First-principles data

(101)-oriented alpha-cristobalite SiO2 with 4.9 Q3 Si-OH surface sites per nm², band of the torsion of OH bonded to Si (one mode per cell) at the reacting site before the step O-HfBr3* + NH3 → O-HfBr2(NH2)* + HBr (earlier: HfBr4 binds at O-H and loses Br as HBr), 1.6 nm² per periodic cell | rev-vdW-DF2 (remark: such values missed their lab check in r2SCAN+rVV10) | ν̃_harm 475 1/cm
monoclinic HfO2(001) after amination, bearing bridging NH2 at 3.8 nm⁻² and bridging OH at 3.8 nm⁻², band of the bend of OH bonded to two Hf (the lower in wavenumber of 2 such; one mode per cell) at the reacting site before the step N-H* + SiMe3(NMe2) → N-SiMe3* + HNMe2, 1.1 nm² per periodic cell | rev-vdW-DF2 (remark: such values missed their lab check in r2SCAN+rVV10) | ν̃_harm 834 1/cm
c-Si, B on a lattice site adjacent to Mn in an interstitial position, charge 0, Cs but nearly C3v symmetry, local vibrational mode: the highest of 3 | r2SCAN | ν_harm 656 1/cm | harmonic mode frequency ω (64-site supercell, Brillouin zone sampled at one point) 655 1/cm | harmonic wavenumber ν̃ after ¹¹B → ¹⁰B isotope substitution of the defect boron atom 684 1/cm | harmonic wavenumber for ²⁸Si → ³⁰Si substitution at a site 2.08 Å from the B atom of the defect 654 1/cm
clean Ru(0001), band of the skeletal bend at CH bonded to two C and two Ru (mixed with the skeletal bend at CH bonded to two C and Ru; Ru-C stretch of CH bonded to two C and Ru; one mode per cell) at the reacting site before the step C5H5* → C5H4* + H* (earlier: Cp is adsorbed alone), 1.0 nm² per periodic cell | PBEsol (remark: such values missed their lab check in r2SCAN+rVV10) | ν̃_harm 595 1/cm
a-InGaZnO4 surface at a coverage of 6.9 OH/nm², band of the In-O stretch of O bonded to Ga, In and Sn (mixed with the Sn-O stretch of O bonded to Ga, In and Sn; one mode per cell) at the reacting site before the step O-SnMe3* + H2O → O-SnMe2(OH)* + CH4 (earlier: SnMe4 binds at O-H and loses Me as CH4), 1.2 nm² per periodic cell | PBEsol (remark: such values missed their lab check in r2SCAN+rVV10; one small patch, and a learned potential made the glass) | ν̃_harm 509 1/cm
sphalerite-type CdTe, As substitutional on Te adjacent to a P substitutional on Te, charge +2, C1 symmetry, local vibrational mode: the 3rd highest of 5 found about its light atoms | HSE06 at r²SCAN's lattice (remark: the defect has a further local mode, which wasn't calculated) | harmonic mode frequency ω (64-site supercell, Brillouin zone sampled at one point) 284 1/cm
rutile TiO2 (P42/mnm), Ga on Ti's site next to interstitial H, charge 0, C1 symmetry, local vibrational mode: the highest of 2, mainly a stretch of O-H | r2SCAN (remark: the perfect host has unstable modes in r2SCAN) | ν_harm 3538 1/cm | harmonic wavenumber with deuterium substituted for the hydrogen atom of the defect 2574 1/cm | harmonic LVM frequency with one ¹⁶O located 0.98 Å from the defect H replaced by ¹⁸O 3527 1/cm
α-GaN, Be substitutional on Ga adjacent to a P substitutional on N, charge 0, Cs symmetry, local vibrational mode: the highest of 6, mainly a stretch of P-Be, in a phonon gap | HSE06 at r²SCAN's lattice (remark: its lab check passed, but had no case like this) | ν_harm 521 1/cm